Calculated properties

[MS1] tetragonal Sc4AlN5 (No. 87): cell volume per atom = 11.0 Å³/atom
[HSE06 hybrid DFT] tetragonal Pt5InP (No. 123), in the Pt5AlP lattice: calculated energy gap = 0.00 eV
[HSE06 hybrid DFT] monoclinic PdTeSe (No. 14), under uniaxial strain of +1.6% in the [010] direction, other dimensions fixed: calculated energy gap = 0.00 eV
[r2SCAN meta-GGA] tetragonal Ca2PtAu (No. 123): cell volume per atom = 22.2 Å³/atom
[r2SCAN meta-GGA] tetragonal Ta5W3 (No. 123): resistivity ρ at 300 K = 10.9 μΩ cm
[DFT-LDA] orthorhombic Ca6SiGeO2 (No. 44): heat of formation = -1.77 eV per atom
[PET-OMat-S (machine-learned potential)] Sc4Rh4Te3S (P-43m): Voigt–Reuss–Hill shear modulus = 51.94 GPa, polycrystalline Young's modulus (Hill) = 135.8 GPa, highest zone-center phonon frequency of the computed cell = 261.6 cm⁻¹, alloy formation enthalpy from the F-43m parent compounds ScRhTe and ScRhS = 28.80 meV per atom, Poisson's ratio (Voigt–Reuss–Hill average) = 0.307, polycrystalline P-wave velocity = 5.194 km s⁻¹
[DFT (PBEsol)] ScWO4 (Cmmm): lowest ω_opt(Γ) (< 0 if imaginary) = 115.1 cm⁻¹
[r²SCAN+SOC] trigonal Mg6S5Se (No. 164): electron band mass = 0.34 mₑ
[CHGNet 0.3.0 (machine-learned potential)] trigonal Fe2Si (No. 164), shear strain of +0.75% between the [0001] and [11-20] directions (remark: without LO-TO splitting): highest Γ-point phonon frequency = 271 cm⁻¹
[r²SCAN+SOC] monoclinic Ga3SbS3 (No. 8): calculated minimum vertical band gap = 0.453 eV
[WC] Sc3NiGa2Al3 (P-62m): DOS within ~0.2 eV of EF = 0.308 states/eV per atom